Task: estimate the DFT (r2SCAN) result for CoNiSb4 (space group P2/m).
Answer: formation energy -0.15 eV atom⁻¹

Q: What does r2SCAN+rVV10 give for CsNbRb₂Te₄ (space group I4̄2m, No. 121)?
A: The E(VB) − E(VB−1) is 0.07 eV.

Task: estimate the DFT (r2SCAN) result for Au3P (space group Pmmn).
Answer: volume per atom 18.4 Å³/atom

Q: What does DFT (r2SCAN) give for AgCuMg₆ (space group I4/mmm, No. 139)?
A: The mean Bader basin volume V_Bader of Mg is 14.4 Å³, the mean Bader basin volume V_Bader of Cu is 31.7 Å³ and the mean Bader basin volume V_Bader of Ag is 37.9 Å³.